Calculated properties

Lu_Zr (4-fold site) in GeO8Zr3 (I-42m) (sublattice concentration 1/6) was studied in r2SCAN meta-GGA, where its net spin moment of the cell equals 1 μB and its largest spin moment on one atom equals 0.104 μB.

Within r2SCAN meta-GGA, the (11-20) facet of HfO3Pd (R-3) (film thickness 5.5 Å) (remark: doubtful: it includes the strain energy of another functional's geometry) is found to have a surface energy of 0.32 J/m2.

Measurements on O2Si (phase not stated) find a mean surface energy of 0.287 J/m². The (110) facet of O2Si (C2221) (film thickness 13.1 Å) was studied in DFT-LDA (remark: doubtful: it includes the strain energy of another functional's geometry), where its surface energy equals 1.83 J/m2.

W_Se⁰ (site 2 of 6) in Mo3Se6Te2W (P3m1) (supercell size: 36 atoms) was studied in r2SCAN meta-GGA (remark: doubtful: the moment doesn't fit the electron count, so bands are partly filled on this k-mesh), where its net spin moment of the cell equals 1.29 μB and its largest spin moment on one atom equals 0.768 μB.

The (0001) facet of β-N4Si3 (P63/m) (film thickness 7.3 Å) was studied in HSE06 hybrid DFT, where its ionization energy equals 6.61 eV.

The (11-20) facet of Ga2InN4Sc (P3m1) (film thickness 8.4 Å) was studied in DFT-LDA (remark: doubtful: it includes the strain energy of another functional's geometry), where its surface energy equals 1.59 J/m2.

Within DFT (PBE), the (100) facet of BiIn (P4/nmm) (film thickness 14.9 Å) is found to have a surface energy of 0.39 J/m2.

Al2AsIn6Sb7 (Cm) was studied in PET-OMAD-S (machine-learned potential), where its shear modulus (Hill average) equals 21.10 GPa, its Young's modulus (Hill average) equals 54.66 GPa, its highest zone-centre vibration of the computed cell equals 309.2 cm⁻¹, its energy of mixing from In8Sb7As and Al8Sb7As in the Fmm2 structure equals 4.023 meV/atom, its Poisson's ratio (Hill average) equals 0.295 and its Vickers hardness (empirical estimate) equals 3.185 GPa.

Within DFT (PBEsol), the (001) facet of ordered Ge0.4Si0.6 (C2/m) (H-capped slab of thickness 16.0 Å) is found to have an ionization energy of 4.58 eV.

Within HSE06 hybrid DFT, Al2F10FeMn (C2/m) is found to have a calculated band gap of 4.59 eV.

Measurements on bulk GaInO3 (β-Ga2O3 type, C2/m) find a band gap of 3.3 eV (approximate). The (10-11) surface of GaInO3 (R-3) (8.6 Å film) was studied in HSE06@PBE, where its calculated band gap equals 2.75 eV.

Experimentally, O4VY (I41/amd) has a = 7.123, c = 6.292 Å (zircon type) and a density of 4.22 g/cm³ (298 K). Within DFT (PBEsol), zircon-type O4VY is found to have a lattice constant a of 7.099 Å, a lattice constant c of 6.234 Å, a density of 4.310 g/cm³, a mean distance to the nearest neighbour of 1.804 Å and a mean distance from Y to its 8 nearest neighbours of 2.349 Å.

Within r2SCAN meta-GGA, the (010) surface of NiCu2 (Immm) (8.8 Å film) (remark: doubtful) is found to have a density of states within about 0.2 eV of the Fermi level of 0.698 states/eV per atom.

Within DFT (PBEsol), V_Ga⁰ in chalcopyrite CuGaSe2 (vs. pure elements, 32 atoms/cell) is found to have a formation energy of 2.35 eV.

Within DFT (PBEsol), a freestanding sheet of Se4TaZr is found to have a work function of 4.94 eV.

Within DFT (PBE), B_N (site 1 of 3) in Hf4N3 (R3m) (8.33% B doping) (remark: doubtful: the average over energy may be far from the value at the Fermi level itself, and can even change the other way) is found to have a density of states within about 0.4 eV of the Fermi level of 0.446 states/eV per atom.

The (100) facet of ordered Ge0.25Si0.75 (C2/m) (H-capped slab of thickness 12.7 Å) was studied in HSE06@PBE, where its electron affinity equals 3.56 eV.

Within PBE0@PBE, the (101) facet of InNaTe2 (I4/mcm) (film thickness 5.4 Å) is found to have an electron affinity of 2.54 eV.

The (111) facet of Cu3Au-type MnZn3 (film thickness 8.8 Å) was studied in DFT (PBE) (remark: not the ground state), where its work function equals 4.37 eV.

Within DFT-LDA, TiW2 (C2/m) (remark: doubtful: it includes the strain energy of another functional's geometry) is found to have a formation energy of -0.06 eV/atom.

The (001) facet of rock-salt ClCs (film thickness 10.4 Å) was studied in DFT-LDA (remark: doubtful: it includes the strain energy of another functional's geometry), where its surface energy equals 0.18 J/m2.

The (001) facet of Ge6NbTa2 (C222) (film thickness 13.6 Å) was studied in r2SCAN+SOC, where its density of states within about 0.2 eV of the Fermi level equals 0.563 states/eV per atom.

A freestanding sheet of ordered In0.5Ga0.5Se (Pm) (2-layer) was studied in HSE06@PBE, where its calculated band gap equals 1.80 eV.

Within r2SCAN meta-GGA, the (11-20) facet of Cd2MgTe5Zn2 (R3m) (film thickness 8.9 Å) is found to have an ionization energy of 5.63 eV.

Within DFT (PBE), the (001) surface of FeB-type HfSi (Pnma) (10.5 Å film) is found to have a mean distance to the nearest neighbour of 2.570 Å, a distance between the film's outermost nuclei of 9.531 Å and a shortest distance between two atoms of 2.430 Å.

The (100) surface of HfNi2Si2 (I4/mmm) (7.4 Å film) was studied in DFT (PBEsol), where its work function equals 4.76 eV.

CuAg3 (Pm-3m) was studied in r2SCAN meta-GGA, where its bulk modulus equals 115 GPa.

Within PBE+D3(BJ), a freestanding sheet of ordered SnSe0.5S1.5 (P-3m1) (2-layer) is found to have an ionization energy of 6.42 eV.

Within r2SCAN meta-GGA, the (100) facet of anti-ThCr2Si2-type BiLa2O2 (film thickness 4.1 Å) is found to have a work function of 3.64 eV.

The (10-11) facet of Ca2N (R-3m) (film thickness 9.1 Å) was studied in r2SCAN+D3(BJ), where its calculated band gap equals 0.00 eV.

V_Ba⁰ (9-fold site) in orthorhombic BaSi2 (Ba-rich limit, 24-atom supercell) was studied in MACE-MPA-0 (machine-learned potential), where its formation energy equals 3.00 eV.

Within DFT (PBEsol), the (100) facet of GeSnW (C2/m) (film thickness 8.6 Å) is found to have a mean distance to the nearest neighbour of 2.735 Å, a distance between the film's outermost nuclei of 7.814 Å and a shortest distance between two atoms of 2.641 Å.